First-principles data

[DFT-r2SCAN] Si dangling bond (backed by two N and one O) with added O near the interface of Si4O5N2 on Si(001), a-Si₄O₅N₂ side of interface 1, d = 1.9 Å (remark: one site in one model; the site was built around H, so may be tight; a lower structure may be missing; the passivant also bonds to other atoms; not checked against measurements): passivation reaction energy (negative if exothermic) exchanging atoms with O2 molecules (Fermi level at mid-gap of Si) = -3.84 eV, passivation reaction energy (negative if exothermic) from H2O, releasing H2 (Fermi level at mid-gap of Si) = -1.35 eV
[DFT-r2SCAN] a Si dangling bond (backed by two O and one Si) with added O near the interface of SiO2 on Si(110), 1.4 Å into the amorphous SiO2 from interface 1 (remark: one site in one model; the site was built around H, so may be tight; a lower structure may be missing; the passivant also bonds to other atoms; not checked against measurements): passivation reaction energy (negative if exothermic) exchanging atoms with O2 molecules (Fermi level at mid-gap of Si) = -4.91 eV, passivation reaction energy (negative if exothermic) from H2O, releasing H2 (Fermi level at mid-gap of Si) = -2.43 eV